Calculated properties

Formula; Symmetry; Theory; Result
AuHf4N2S; P-6m2; r²SCAN; "EFG V_zz (N) -0.28 ×10²¹ V/m²; asymmetry parameter of the electric field gradient at N 0.00; absolute value of eQV_zz/h at the nitrogen nucleus 0.140 MHz; highest N NQR frequency 0.105 MHz; EFG V_zz (S) 4.98 ×10²¹ V/m²; asymmetry parameter of the electric field gradient at S 0.00"
CH5N7O3; C2/c; r2SCAN+rVV10; "EFG V_zz (C) 1.29 ×10²¹ V/m²; asymmetry parameter of the electric field gradient at C 0.73"
Mo2Se2Te4W; P-6m2; r2SCAN+rVV10; "EFG V_zz (W) -21.0 ×10²¹ V/m²; asymmetry parameter of the electric field gradient at W 0.00; EFG V_zz (Mo) -5.26 ×10²¹ V/m²; asymmetry parameter of the electric field gradient at Mo 0.00; absolute value of eQV_zz/h at the molybdenum nucleus 2.80 MHz; highest Mo NQR frequency 0.839 MHz"
MnFe3Te4; Cm; r²SCAN; "EFG V_zz (Mn) 2.07 ×10²¹ V/m²; asymmetry parameter of the electric field gradient at Mn 0.23; absolute value of eQV_zz/h at the manganese nucleus 16.5 MHz; highest Mn NQR frequency 4.90 MHz"